Computed values

With DD-RSH-CAM with spin-orbit coupling, we obtain for Be₂GaGeSiN₅ [P2₁, No. 4] a calculated difference between the lowest direct and fundamental band gaps (E_dir − E_g) in DD-RSH-CAM of 0.00 eV.
Calculations on Ba₂Bi₂O₅ [P2₁/c, No. 14] with DD-RSH-CAM with spin-orbit coupling yield a calculated difference between the lowest direct and fundamental band gaps (E_dir − E_g) in DD-RSH-CAM of 0.04 eV.
With DD-RSH-CAM with spin-orbit coupling, we obtain for Zr₆O₁₁ [Pmm2, No. 25] a calculated difference between the lowest direct and fundamental band gaps (E_dir − E_g) in DD-RSH-CAM of 0.49 eV.
With DD-RSH-CAM with spin-orbit coupling, we obtain for double perovskite Sr2AlTaO6 [Fm-3m] a calculated difference between the lowest direct and fundamental band gaps (E_dir − E_g) in DD-RSH-CAM of 0.00 eV.
Calculations on PbAl₂O₄ [Cmcm, No. 63] with DD-RSH-CAM with spin-orbit coupling yield a calculated difference between the lowest direct and fundamental band gaps (E_dir − E_g) in DD-RSH-CAM of 0.00 eV.
Calculations on cubic BaSnO₃ [Pm3̄m, No. 221] with DD-RSH-CAM with spin-orbit coupling yield a calculated difference between the lowest direct and fundamental band gaps (E_dir − E_g) in DD-RSH-CAM of 0.33 eV.
With DD-RSH-CAM with spin-orbit coupling, we obtain for Sc2TeSe2 [Immm] a calculated difference between the lowest direct and fundamental band gaps (E_dir − E_g) in DD-RSH-CAM of 0.83 eV.
Calculations on Ba2SrMgSi2O8 [P-3m1] with DD-RSH-CAM with spin-orbit coupling yield a calculated difference between the lowest direct and fundamental band gaps (E_dir − E_g) in DD-RSH-CAM of 0.08 eV.
Calculations on LuSn₂NbO₆ [R3, No. 146] with DD-RSH-CAM with spin-orbit coupling yield a calculated difference between the lowest direct and fundamental band gaps (E_dir − E_g) in DD-RSH-CAM of 0.68 eV.
Calculations on PtGeSe [P2₁3, No. 198] with DD-RSH-CAM with spin-orbit coupling yield a calculated difference between the lowest direct and fundamental band gaps (E_dir − E_g) in DD-RSH-CAM of 0.48 eV.
Calculations on Ag₃ZnO₄ [R3̄m, No. 166] with DD-RSH-CAM with spin-orbit coupling yield a calculated difference between the lowest direct and fundamental band gaps (E_dir − E_g) in DD-RSH-CAM of 0.59 eV.
Calculations on AlTe [C2/m, No. 12] with DD-RSH-CAM with spin-orbit coupling yield a calculated difference between the lowest direct and fundamental band gaps (E_dir − E_g) in DD-RSH-CAM of 0.11 eV.